Calculated properties

Crystal  Symmetry  Case  Theory  Remark  Result
SrSnS3  Pnma, no. 62  -  r²SCAN + spin-orbit coupling  The undoped crystal's own electrons and holes change the coefficient by 10 μV/K or more up to 10¹⁸ per cm³ at 900 K, and the second set's often at heavier doping and lower temperature too. Those values hang on the gap, and on giving electrons and holes the same relaxation time. r2SCAN usually makes a gap too narrow. HSE06 gives these bands a gap of 1.61 eV  undoped carriers of each sign (600 K) 3.8e+15 per cm³; undoped carriers of each sign (900 K) 2.6e+17 per cm³
TlCuZrS3  Cmcm, no. 63  -  hybrid DFT (HSE06)  -  electronic permittivity 8.32; refractive index 2.88; birefringence 0.361; reflectance below the gap 0.235; electronic polarisability 22.1 Å³ per formula unit
MnSc2ZrS6  R3, no. 146  at 300 K  DFT (r2SCAN)  -  lattice thermal conductivity (a) 2.6 W/(m K); lattice thermal conductivity (b) 2.6 W/(m K); lattice thermal conductivity (c) 3.1 W/(m K)
tetragonal MoB  -  -  DFT (r2SCAN)  -  rms displacement along one axis at 0 K (Mo) 0.029 Å; rms displacement along one axis at 0 K (B) 0.054 Å
Mg4VO5  I4/m, no. 87  at 300 K  r²SCAN+U  -  lattice thermal conductivity within one 100 nm grain (a) 18 W/(m K); lattice thermal conductivity within one 100 nm grain (b) 18 W/(m K); lattice thermal conductivity within one 100 nm grain (c) 18 W/(m K)
Ba3LaYS6  R-3c, no. 167  -  r²SCAN+rVV10  -  energy of formation -2.50 eV/atom
Ba3WO6  P-1, no. 2  hole carriers  HSE06 + spin-orbit coupling  -  highest power factor over relaxation time (300 K) 10 ×10¹⁰ W/(m K² s); highest power factor over relaxation time (600 K) 10 ×10¹⁰ W/(m K² s); highest power factor over relaxation time (900 K) 11 ×10¹⁰ W/(m K² s)
RhSnSbO6  P42nm  -  DFT (r2SCAN)  -  strongest infrared line 517 cm-1; strongest infrared line's intensity 1854 km/mol; total infrared intensity 6333 km/mol; highest polar longitudinal frequency 758 cm-1
CdZn4Se4S  Imm2, no. 44  hole carriers  r²SCAN + spin-orbit coupling  -  highest power factor over relaxation time (with a coefficient of at least 100 microvolt per K, 600 K) 25 ×10¹⁰ W/(m K² s)
Cr2ZrS4  C2/m, no. 12  at 300 K  DFT (r2SCAN)  -  cubic forces at classical thermal displacements percent of harmonic 20; four phonon percent of heat carrying phonons scattering 3; tunnelling percent of conductivity 3
KTbGeS4  P21, no. 4  -  r²SCAN and r²SCAN+rVV10  -  largest Pockels coefficient 3.81 pm/V; largest n3r 40.3 pm/V; largest n3r over the permittivity along the field 3.78 pm/V
K2CdPb  Cmcm, no. 63  -  DFT (r2SCAN)  -  rms displacement at 298 K (K, a) 0.199 Å; rms displacement at 298 K (K, b) 0.204 Å; rms displacement at 298 K (K, c) 0.192 Å; rms displacement at 298 K (Cd, a) 0.201 Å; rms displacement at 298 K (Cd, b) 0.160 Å; rms displacement at 298 K (Cd, c) 0.166 Å
TlCuPO4  C2/c, no. 15  at 600 K  DFT (r2SCAN)  -  median free path (heat carriers) 1.1 nm; median speed (heat carriers) 1.5 km/s; median lifetime (heat carriers) 0.76 ps
YRh3Si2  Imma  -  DFT (r2SCAN)  -  highest phonon energy 59 meV
BaMg2S3  Immm, no. 71  -  DFT (r2SCAN)  without LO-TO splitting  top optical phonon 342 cm-1
MgBeS2  Cm, no. 8  -  DFT (r2SCAN)  -  vibrational free energy (50 K) 58 meV/atom; vibrational free energy (100 K) 57 meV/atom; vibrational free energy (200 K) 48 meV/atom; vibrational free energy (298 K) 31 meV/atom; vibrational free energy (600 K) -59 meV/atom; vibrational free energy (1000 K) -236 meV/atom